Simulation summary

Q³ α-cristobalite SiO2(101) surface (4.9 SiOH nm⁻²), band of the Hf-Cl stretch of Cl bonded to Hf (the higher in wavenumber of 2 such; one mode per cell) at the reacting site after the step Ge-O-H* + HfCl4 → Ge-O-HfCl3* + HCl (earlier: GeCl4 binds at O-H and loses Cl as HCl, then H2O replaces the grafted group's Cl with OH, releasing HCl (three times)), 1.6 nm² per periodic cell by DFT-PBEsol (remark: such values missed their lab check in r2SCAN+rVV10; the product may have lower forms; less sure, as it couples to atoms that were held) => vibrational frequency in the harmonic approximation 393 1/cm